According to PBEsol (partly with r2SCAN force constants) + T-matrix and Boltzmann transport, the Fe_{i} defect in alpha-alumina [R-3c] (q = +2, without phonon-carrier scattering, orientational average) (remark: the same calculation in r2SCAN missed its lab check on dopants that give free carriers; the defect's scattering is probably a little low) has a phononic thermal conductivity at 300 K with 1 × 10¹⁷ defects per cubic centimeter of 36.5 W/m-K, a phonon thermal conductivity at 300 K and a defect density of 1 × 10¹⁸ cm⁻³ of 36.3 W/m-K, a k_L (300 K, defect conc. 1e19 cm⁻³) of 35.3 W/m-K, a phononic thermal conductivity at 300 K with 1 × 10²⁰ defects per cubic centimeter of 28.8 W/m-K and a κ_L at 300 K with 1 × 10²¹ defects/cm³ of 15.4 W/m-K.